1. appearance of H⁺ from gaseous CH2NH2 under electron impact (co-products: NH2CH + 2 e⁻), parent molecule: aminomethyl radical: r²SCAN-D4//ωB97X-D3(BJ) (remark: not checked against measurements) thermochemical reaction threshold ΔE(0 K) 16.94 eV
2. beta-Ga2O3, point defect V_{O}, lowest-energy configuration for each charge state: r2SCAN meta-GGA (remark: not checked against measurements) relaxation volume of the defect with charge 0 -2.7 Å^3, rate of change of formation energy with (001) in-plane biaxial tensile strain at charge 0 86 meV/%, dE_f/dε (uniaxial stress ∥ [100], tensile ε > 0, q = 0) -40 meV/%
3. WH(g) + e⁻ → W⁻(g) + H(g): r²SCAN-D4//ωB97X-D3(BJ) (remark: not checked against measurements) thermochemical reaction threshold ΔE(0 K) 2.11 eV
4. Co in #194, (0001) cleavage with H occupying interstitial sites on the fracture plane, H coverage of the plane 38.25 atoms nm⁻² or 2 per primitive 1×1 cell, no net cell charge, cleavage through a 1.98 Å interlayer gap: DFT (PBEsol) traction at a rigid opening displacement of 0.25 Å 28.4 GPa, traction at a rigid opening displacement of 0.45 Å 33.4 GPa, traction at a rigid opening displacement of 0.65 Å 31.1 GPa, traction at a rigid opening displacement of 0.9 Å 24.1 GPa, traction at a rigid opening displacement of 1.4 Å 10.0 GPa, traction at a rigid opening displacement of 2.2 Å 2.08 GPa
5. an adlayer of NH2 on Mo/N-terminated β-Mo2N(001), 1.08 nm² cell: optB88-vdW//rev-vdW-DF2 (remark: not checked against measurements) E_f per adsorbate at 0.9 nm⁻² (average, referenced to NH3(g) and H2(g)) -1.09 eV, E_f per adsorbate at 3.7 nm⁻² (average, referenced to NH3(g) and H2(g)) -1.12 eV, E_f per adsorbate at 5.6 nm⁻² (average, referenced to NH3(g) and H2(g)) -1.11 eV, E_f per adsorbate at 6.5 nm⁻² (average, referenced to NH3(g) and H2(g)) -1.07 eV, E_f per adsorbate at 7.4 nm⁻² (average, referenced to NH3(g) and H2(g)) -1.05 eV, E_f per adsorbate at 9.3 nm⁻² (average, referenced to NH3(g) and H2(g)) -0.93 eV
6. ZnInGaO4 in R3m, S on O's site, ordered model, (1 Ga + 3 Zn)-coordinated O site, neutral, 1e20 defects/cm³: PBEsol (partly with r²SCAN force constants) + T-matrix and Boltzmann transport (remark: the same calculation in r2SCAN missed its lab check; the real, disordered material conducts heat much less well) avg. phonon-defect relaxation rate 1/τ_def (f = 0.5 THz) 0.0059 ns⁻¹, avg. phonon-defect relaxation rate 1/τ_def (f = 1 THz) 0.12 ns⁻¹, avg. phonon-defect relaxation rate 1/τ_def (f = 1.5 THz) 1.0 ns⁻¹, avg. phonon-defect relaxation rate 1/τ_def (f = 2 THz) 11 ns⁻¹, avg. phonon-defect relaxation rate 1/τ_def (f = 3 THz) 54 ns⁻¹, avg. phonon-defect relaxation rate 1/τ_def (f = 4 THz) 43 ns⁻¹
7. H-covered Ge(001)-2×1, reaction PH3(g) + H* → PH2* + H2(g) (exchange with a surface group; the two bonds swap partners) at a surface Ge atom, 2.56 nm² cell: ωB97M-V//r²SCAN+rVV10 (remark: not checked against measurements) precursor-state adsorption energy before reaction (negative = bound) -0.30 eV, reaction energy after desorption of the gaseous product, relative to the separated reactants -0.25 eV, reaction energy excluding product desorption (separated reactants to adsorbed products) -0.29 eV, ΔE_des of the gaseous product 0.04 eV
8. 4H-SiC, point defect Fe_{C}, 4H, Fe_C(k), q = +2, 2 unpaired spins, relaxed off-center, no phonon–carrier scattering, orientational average: r²SCAN + T-matrix and Boltzmann transport (remark: this method missed its lab check on dopants that give free carriers; the defect's scattering is probably a little low; leaves out scattering by the defect's spin or reorientation; may not be converged in the phonon mesh; rough, as it's largely extrapolated to long waves) phononic thermal conductivity at 300 K with 1 × 10²¹ defects per cubic centimetre 65.2 W/m-K
9. α-Si3N4, point defect Al_{Si}, Wyckoff position 6c, coordinated by 4 N at an average distance of 1.73 Å: HSE06 hybrid DFT distance between Al and its nearest neighbor N in the 0 charge state 1.79 Å, Δr(Al) from the lattice site, q = 0 0.07 Å
10. Ni-covered NiAl(110) surface with Al/Ni termination (atomic Ni adlayer), in-plane cell area 0.94 nm²: rev-vdW-DF2 (remark: lies above a mixture of thinner and denser layers in rev-vdW-DF2; the program warned about an electronic state) work function of the adsorbate-covered surface at 10.7 per nm² 4.86 eV, mean net charge per adsorbate from Bader analysis, coverage 10.7 per nm² -0.43 e, work function of the adsorbate-covered surface at 14.9 per nm² 5.03 eV, mean net charge per adsorbate from Bader analysis, coverage 14.9 per nm² -0.38 e
11. TaN in #187, WC-type, [2-1-10] tension under a constant hydrostatic pressure of 8 GPa, other stress components relaxed, stress and strain relative to the hydrostatic state: DFT (PBEsol) true tensile stress at 1% strain 5.95 GPa, true tensile stress at 2.5% strain 14.4 GPa, true tensile stress at 5% strain 27.2 GPa, true tensile stress at 7.5% strain 38.1 GPa, true tensile stress at 10% strain 47.0 GPa, true tensile stress at 12.5% strain 54.2 GPa
12. gas-phase reaction WOI4 → WOI3 + I: a collision-limit estimate on CCSD(T)//PBE0-D3(BJ) (remark: not checked against measurements) log10(k∞,max/s⁻¹) at 200 °C 5.1, log10(k∞,max/s⁻¹) at 300 °C 7.3, log10(k∞,max/s⁻¹) at 400 °C 8.8